We ran DFT-HSE06 on HgAl4Sb4S [R3m] and found that its crystal density is 4.788 g/cc, its mean nearest-neighbor separation is 2.586 Å, its length of lattice vector a is 4.345 Å, its lattice constant c is 52.66 Å and its average of the 4 shortest interatomic distances from the Hg site is 2.705 Å. When PdTl2Cl6 [Fm-3m, No. 225] is calculated with DFT-r2SCAN, the crystal density is 5.111 g/cc, the mean nearest-neighbor separation is 2.582 Å, the length of lattice vector a is 9.817 Å and the mean first-shell distance at the Cl site is 2.328 Å. When CAl4Cl6O [R3m, No. 160] is calculated with r²SCAN+D3(BJ), the crystal density is 1.844 g/cc, the mean nearest-neighbor separation is 1.946 Å, the length of lattice vector a is 12.45 Å, the lattice constant c is 7.016 Å and the mean first-shell distance at the Al site is 2.237 Å. When L12 PtPd3 (biaxially strained by -3% in the (001) plane) is calculated with DFT-r2SCAN, the crystal density is 14.51 g/cc, the mean nearest-neighbor separation is 2.683 Å, the shortest Pd–neighbor distance in the first coordination shell is 2.683 Å, the d_max from Pd to its first coordination shell is 2.789 Å and the strain perpendicular to the (001) plane is 4.508 %.